DFT results

With r²SCAN, we obtain for a defect pair of a Ba substitutional on Hf and a C substitutional on O (Ba_Hf–C_O) in monoclinic hafnium dioxide in P2₁/c, No. 14 a lowest total energy found for defects 3.84 Å apart minus that of the nearest pair in the -4 charge state of -1.31 eV, a lowest total energy found for defects 4.02 Å apart minus that of the nearest pair in the -4 charge state of -0.85 eV, a lowest total energy found for defects 4.24 Å apart minus that of the nearest pair in the -4 charge state of -0.85 eV, a lowest total energy found for defects 4.36 Å apart minus that of the nearest pair in the -4 charge state of -0.95 eV, a lowest total energy found for defects 4.45 Å apart minus that of the nearest pair in the -4 charge state of -0.77 eV and a lowest total energy found for defects 4.49 Å apart minus that of the nearest pair in the -4 charge state of -0.65 eV.